1. hexagonal BaNi3Ga2 in P6/mmm: r2SCAN meta-GGA bulk resistivity × MFP, c direction 8.432 10⁻¹⁶ Ω m²
2. tetragonal ZnAg5 in P4/mmm: r2SCAN meta-GGA bulk resistivity × MFP, c direction 9.590 10⁻¹⁶ Ω m²
3. hexagonal La2Ni3Ga in P-6m2: r2SCAN meta-GGA bulk resistivity × MFP, c direction 29.13 10⁻¹⁶ Ω m²
4. tetragonal WNbMoAl in P4mm: r2SCAN meta-GGA bulk resistivity × MFP, c direction 12.01 10⁻¹⁶ Ω m²
5. W3IrPt2 in P4/mmm, on the lattice of Nb3IrPt2: r2SCAN meta-GGA bulk resistivity × MFP, c direction 23.76 10⁻¹⁶ Ω m²
6. tetragonal Nb2Pd in P4/nmm: GGA-PBEsol (remark: doubtful) bulk resistivity × MFP, c direction 14.37 10⁻¹⁶ Ω m²
7. tetragonal BaAgAu2Ga in I-4m2: r2SCAN meta-GGA bulk resistivity × MFP, c direction 25.25 10⁻¹⁶ Ω m²
8. tetragonal Mg3AuZn2 in P4/mmm: GGA-PBEsol bulk resistivity × MFP, c direction 10.04 10⁻¹⁶ Ω m²
9. rhombohedral Mg2ZnCu3 in R-3m: r2SCAN meta-GGA bulk resistivity × MFP, c direction 7.518 10⁻¹⁶ Ω m²
10. Y2Pt3Cu in R-3m, on the lattice of Y2Ru3Cu: r2SCAN meta-GGA bulk resistivity × MFP, c direction 8.970 10⁻¹⁶ Ω m²
11. tetragonal Mg4ZnAl in I422: r2SCAN meta-GGA bulk resistivity × MFP, c direction 10.55 10⁻¹⁶ Ω m²
12. rhombohedral Ti2Nb3 in R-3m: r2SCAN meta-GGA bulk resistivity × MFP, c direction 9.591 10⁻¹⁶ Ω m²
13. tetragonal TiInSb in P4/nmm: r2SCAN meta-GGA bulk resistivity × MFP, c direction 13.13 10⁻¹⁶ Ω m²
14. tetragonal In4SnSb in P4mm: r2SCAN meta-GGA bulk resistivity × MFP, c direction 15.85 10⁻¹⁶ Ω m²
15. Zr2Rh3Si in R-3m: r2SCAN meta-GGA bulk resistivity × MFP, c direction 7.546 10⁻¹⁶ Ω m²
16. hexagonal NbPtSi in P63mc, using the HfPtSi cell parameters: r2SCAN meta-GGA bulk resistivity × MFP, c direction 10.36 10⁻¹⁶ Ω m²
17. YNbSi in P4/nmm: r2SCAN meta-GGA bulk resistivity × MFP, c direction 12.71 10⁻¹⁶ Ω m²
18. hexagonal LaPt2Zn3 in P6/mmm, using the SrPt2Zn3 cell parameters: r2SCAN meta-GGA bulk resistivity × MFP, c direction 6.937 10⁻¹⁶ Ω m²
19. tetragonal Ca2CuIn in P4/mmm: GGA-PBEsol bulk resistivity × MFP, c direction 12.81 10⁻¹⁶ Ω m²
20. tetragonal MgTiZn in P4/nmm: r2SCAN meta-GGA bulk resistivity × MFP, c direction 23.38 10⁻¹⁶ Ω m²
21. tetragonal HfGaAl2 in P4/mmm: r2SCAN meta-GGA bulk resistivity × MFP, c direction 8.911 10⁻¹⁶ Ω m²
22. tetragonal BaGe2 in I41/amd, using the BaSi2 cell parameters: GGA-PBEsol (remark: doubtful: two programs disagree under PBEsol) bulk resistivity × MFP, c direction 40.14 10⁻¹⁶ Ω m²
23. tetragonal TaAgGa in P4/nmm: r2SCAN meta-GGA bulk resistivity × MFP, c direction 49.72 10⁻¹⁶ Ω m²
24. tetragonal MgPt2In in P4/mmm: r2SCAN meta-GGA bulk resistivity × MFP, c direction 7.581 10⁻¹⁶ Ω m²